First-principles data

At the r2SCAN+rVV10 with HSE06 band edges level, a NaCl(110) [Fm-3m]/Pb2O3(100) [P2_1/c] heterostructure shows a valence band offset ΔEv (positive if lower in the substrate) of -1.64 eV and a conduction band offset ΔEc (positive if lower in the substrate) of 3.06 eV.